Computed values

HSE06 run on Mo₂STe₃ (space group Imm2, No. 44), +1% equibiaxial strain in (010) finished: theoretical smallest direct gap = 0.866 eV
SevenNet-l3i5+D3(BJ) (machine-learned potential) run on LiNa₂SbI₆ (space group P4/m, No. 83) (remark: without LO-TO splitting) finished: highest zone-center phonon = 204 cm-1
PBE run on Ru₃Co₂Ni (space group P3̄m1, No. 164) finished: magnetic moment = 0.5 μB/atom
PBE run on CdIn (space group R3̄m, No. 166) finished: volume = 25 Å³/atom
PBE run on Lu₂Co₂In (space group P4/mbm, No. 127) finished: volume = 19 Å³/atom
r2SCAN run on WMo2N3 (space group P63/mmc) finished: lattice constant a = 2.850 Å, lattice constant c = 17.14 Å, density = 11.51 g/cm³, mean distance to the nearest neighbour = 2.171 Å, shortest distance from N to its first shell of neighbours = 2.170 Å, longest distance from N to its first shell of neighbours = 2.195 Å
MACE-MPA-0 (machine-learned potential) run on HfTi₂NbN₄ (space group Pmm2, No. 25), P = 6 GPa finished: volume = 10 Å³/atom
GFN1-xTB (tight binding) run on AlB₃N₂P₂ (space group P3m1, No. 156) finished: lowest optical phonon at the zone centre (negative if imaginary) = 73.35 cm⁻¹
LDA run on PbRu₂SnO₆ (space group P4/mmm, No. 123), P = 2 GPa finished: lattice constant a = 3.880 Å, lattice constant c = 7.708 Å, density = 8.931 g/cm³, mean distance to the nearest neighbour = 2.090 Å, shortest distance from Pb to its first shell of neighbours = 2.743 Å, longest distance from Pb to its first shell of neighbours = 2.781 Å
r²SCAN+D3(BJ) run on body-centered cubic Mg (remark: doubtful) finished: mean Fermi velocity = 11.13 10⁵ m/s
PBEsol run on ZnCdSi₂O₆ (space group Cm, No. 8) finished: electron effective mass = 0.30 m_e
PET-MAD-S 1.6 (machine-learned potential) run on BAl₃Sb₄ (space group P4̄m2, No. 115) finished: elastic constant C44 = 45.27 GPa
r2SCAN run on In₄Ga₂As₃Sb₃ (space group C2, No. 5), uniaxial [001] strain of -1.2% finished: energy relative to the unstrained cell = 0.748 meV/atom, uniaxial stress, positive in tension = -0.622 GPa
PET-OMAD-S (machine-learned potential) run on LaYN₂ (space group P1̄, No. 2) finished: energy relative to the C2/m order = 14.70 meV/atom
optB86b-vdW run on KCrO₂ (space group C2/m, No. 12) finished: magnetic moment = 0.0 μB/atom
GFN1-xTB (tight binding) run on HfZr₃S₈ (space group P4̄m2, No. 115) finished: volume = 21 Å³/atom
rev-vdW-DF2 run on Sr₂AlBiO₆ (space group Fm3̄m, No. 225), P = 6 GPa finished: electron effective mass = 0.21 m_e
PBE+D3(BJ) run on HfSe₂ (space group Pa3̄, No. 205) finished: shear modulus (Hill average) = 32.43 GPa, energy relative to the octahedral (1T) structure = 292.7 meV/atom, Poisson's ratio (Hill average) = 0.343, longitudinal speed of sound in a polycrystal = 4.114 km/s, transverse speed of sound in a polycrystal = 2.013 km/s, elastic Debye temperature = 235.8 K
PBE run on ZnAl₆SiN₈ (space group Pm, No. 6), -0.75% equibiaxial strain in (010) finished: energy relative to the unstrained cell = 1.420 meV/atom, mean in-plane stress, positive in tension = -2.884 GPa
MACE-MPA-0 (machine-learned potential) run on ZrTi3Si4 (space group Cmc21) finished: volume = 16 Å³/atom
PBE+D3(BJ) run on Sc₃SbTe₆ (space group R3m, No. 160) finished: formation energy = -0.9 eV/atom
PBEsol run on SrAl₂HfO₆ (space group I4̄2m, No. 121) finished: formation energy = -3.1 eV/atom
PW91 run on ScAlN₂ (space group P4̄m2, No. 115) finished: electron effective mass = 0.64 m_e
PBE run on Tl₂BrCl (space group P4/mmm, No. 123) finished: bulk modulus = 21 GPa